compound  system  method  remark  result
bond scission HCHO(a) → CH2(a) + O(a) on Mo(110) with an ethylbenzene adlayer of 1.7 molecules/nm²  1.75 nm² cell, PhEt: ethylbenzene  harmonic transition-state theory on RPBE//rev-vdW-DF2  the search may have missed a lower arrangement of the layer; any barrier to entering the layer is left out  log10 of the reaction probability per collision from the gas (300 °C, if the layer doesn't block it) 0.0
elementary step RhF6* → RhF5* + F* on F-covered Rh(111) with 9.9 preadsorbed F atoms per nm²  slab cell with a surface area of 1.01 nm²  harmonic transition-state theory on RPBE//rev-vdW-DF2  any barrier to entering the layer is left out; may be too fast, as any rise to the separated fragments isn't counted  log10 of the reaction probability per collision from the gas (300 °C, if the layer doesn't block it) -9.0
RuCl2(CO)3* dissociation to RuCl(CO)3* + Cl* on B/Ru(0001) with 23.6 B atoms/nm²  slab cell with a surface area of 1.02 nm²  harmonic transition-state theory on rev-vdW-DF2  this method missed its lab check on clean surfaces' barriers; the layer has a lower arrangement that the search missed; the saddle has no imaginary mode on a rigid slab; the search may have missed a lower arrangement of the layer; may be too fast, as any rise to the separated fragments isn't counted; further bonds break past the saddle  log10 of the reaction probability per collision from the gas (300 °C) 0.0
the reaction O2* → 2 O* on Ir(211) precovered with 1.6 hfac per nm²  1.82 nm² cell, hfac: hexafluoroacetylacetonate  harmonic transition-state theory on optB88-vdW//rev-vdW-DF2  the same calculation in rev-vdW-DF2 missed its lab check on clean surfaces' barriers; any barrier to entering the layer is left out  log10 of the reaction probability per collision from the gas (300 °C, if the layer doesn't block it) 0.0